orthorhombic CoGa2 (Cmmm, #65) by GGA-PBE -> density 7.45 g/cc, energy relative to competing phases -12 meV per atom, E_coh per atom 3.69 eV/atom, density of states at the Fermi level 0.43 per eV per atom
Ti3Pt3BeSb2 (P3m1) by r²SCAN -> density 9.67 g/cc, E_coh per atom 5.20 eV/atom
LiNbIrIn (F-43m) by r²SCAN -> density 10.65 g/cc, energy relative to competing phases -49 meV per atom, E_coh per atom 4.91 eV/atom
orthorhombic LaFe2Ni3 (Cmmm, #65) by r²SCAN -> density 7.91 g/cc, E_coh per atom 4.66 eV/atom, density of states at the Fermi level 0.666 per eV per atom
tetragonal RbTiO2 (I-42d, #122) by r²SCAN -> density 3.97 g/cc, E_coh per atom 5.28 eV/atom, density of states at the Fermi level 0.271 per eV per atom
monoclinic Cl2O4 (P2_1, #4) by r2SCAN+D4 -> density 2.27 g/cc, energy relative to competing phases 241 meV per atom
tetragonal ThAsTe (P4/nmm, #129) by GGA-PBE -> density 8.70 g/cc, energy relative to competing phases 17 meV per atom, E_coh per atom 5.06 eV/atom, density of states at the Fermi level 0.23 per eV per atom
cubic Sc2PtIn (Fm-3m, #225) by r²SCAN -> density 8.38 g/cc, energy relative to competing phases 124 meV per atom, E_coh per atom 4.88 eV/atom, density of states at the Fermi level 0.56 per eV per atom